Computed values

| formula | symmetry | functional | energy separation from the first inflection point to the first maximum [eV] |
|---|---|---|---|
| Th2SBr2 | R-3m | r²SCAN | 4.3 |
| Li2Mn3P9O28 | P-1 | r²SCAN | 0.7 |
| CuS2Br6 | P-1 | r²SCAN | 0.5 |
| MnCr(PO4)2 | P21/m | r²SCAN | 0.9 |
| KCu2H3P2O8F2 | C2/m | r²SCAN | 0.4 |
| Th2Se2S | R-3m | r²SCAN | 3.2 |
| Cr5(PO4)4 | P-1 | r²SCAN | 5.2 |